Mo2O3 [R-3c]; r2SCAN+U; energy gain ΔE of the spin-spiral (SS) state vs. the lowest collinear state 0.0 meV per magnetic atom; magnitude of the spin-spiral wave vector q 0 ° per nm; spin-spiral turn angle between the closest neighbors that turn, measured from collinear alignment 0.00 deg; portion of the energy cost of twisting the magnetic order offset by frustrated couplings 0.00 %